Simulation summary

When rhombohedral ordered Hf0.2Zr0.8O2 [No. 166] is calculated with r2SCAN meta-GGA, the formation energy per atom is -3.70 eV per atom. When orthorhombic Zr2VW3 [No. 65] is calculated with SevenNet-0 (machine-learned potential), the formation energy per atom is -0.01 eV per atom. We ran optB88-vdW on trigonal MgGe2SiO5 [No. 156] (remark: doubtful: it includes the strain energy of another functional's geometry) and found that its formation energy per atom is -1.69 eV per atom. We ran DFT (PBE) on trigonal Mg2CdZn3S6 [No. 156] (remark: doubtful: it includes the strain energy of another functional's geometry) and found that its formation energy per atom is -0.97 eV per atom. When tetragonal InAuO [No. 123] is calculated with DFT (PBEsol), the formation energy per atom is 0.01 eV per atom. When cubic Ta6AuPd [No. 200] is calculated with SevenNet-l3i5 (machine-learned potential), the formation energy per atom is -0.07 eV per atom. We ran r2SCAN meta-GGA on tetragonal CsLiCaF4 [No. 123] (remark: doubtful: it includes the strain energy of another functional's geometry) and found that its formation energy per atom is -3.25 eV per atom. We ran r2SCAN meta-GGA on MgTaOs2C4 [P4mm] (remark: doubtful: it includes the strain energy of another functional's geometry) and found that its formation energy per atom is 0.47 eV per atom. We ran rSCAN on In3GaP4 [P-43m] (remark: doubtful: it includes the strain energy of another functional's geometry) and found that its formation energy per atom is -0.40 eV per atom. We ran PBE+U on orthorhombic Eu2FeF6 [No. 64] and found that its formation energy per atom is -3.60 eV per atom. When orthorhombic ordered PbZr0.5Ti0.5O3 [No. 25] (relaxed from Pm) is calculated with DFT (PBEsol), the formation energy per atom is -2.48 eV per atom. We ran r2SCAN meta-GGA on trigonal B4Al2N5P [No. 156] and found that its formation energy per atom is -0.81 eV per atom. When ScAlO3 [R3m] is calculated with TPSS, the formation energy per atom is -3.09 eV per atom. When Sn4S3Se3Te2 [Pm] is calculated with PET-OMat-S (machine-learned potential) (remark: doubtful: it includes the strain energy of another functional's geometry), the formation energy per atom is -0.26 eV per atom. When trigonal ordered Mg0.5Zn0.5Se [No. 156] is calculated with optB88-vdW, the formation energy per atom is -1.05 eV per atom. We ran DFT (PBE) on tetragonal PrMn4C4 [No. 86] and found that its formation energy per atom is -0.02 eV per atom.